First-principles data

When CaAg2S2 (space group P-3m1, #164) is calculated with WC, the harmonic mean of the directional hole effective masses is 0.368 m₀. When AlNb2MoW2 (space group C2/m, #12) is calculated with PBEsol, the polycrystalline longitudinal sound velocity is 5.239 km/s, the vt (polycrystal) is 2.482 km/s and the Debye temperature from elastic wave velocities is 329.8 K.